Ru(Me-amd)2(CO)2 adsorbed on Al-terminated RuAl(100) (Me-amd: N,N'-dimethylacetamidinate) was studied in optB88-vdW//rev-vdW-DF2 (remark: the same calculation in rev-vdW-DF2 missed its lab check on binding energies), where its harmonic-oscillator adsorption free energy at 10 Pa, 400 °C equals 0.04 eV.
polar orthorhombic (Pca21) Hf0.5Zr0.5O2 with Ti on 12.5% of the cation sites ((001) film at 0% biaxial strain, one quasi-random Hf14Zr14Ti4O64 cell, uniform polarization reversal through the tetragonal structure) was studied in r²SCAN+rVV10 (remark: the tetragonal structure is distorted), where its mean distance moved by the anions relative to the cations equals 0.558 angstrom and its effective charge of an anion over its travel equals -1.96 e.